DFT results

According to PET-MAD-S 1.6+D3(BJ) (machine-learned potential), triclinic C9H8INO2S (No. 2) (at 6 gigapascals) (remark: without LO-TO splitting) has a highest-frequency Γ mode without LO–TO splitting of 3197 cm^-1.